First-principles data

Within HSE06-D3(BJ)//r2SCAN+rVV10, the reaction BCl* → B* + Cl* (decomposition of an adsorbed fragment; the group's Cl moves to a surface Si atom that is two bonds from its site) bridging the two atoms of one dimer (Si and Si) on (001)-(2×1) surface of Si, clean away from the reaction site (2.36 nm² surface cell) (remark: r2SCAN+rVV10 missed its lab check on barriers) is found to have an E_act of 1.22 eV and a reverse barrier of 0.66 eV.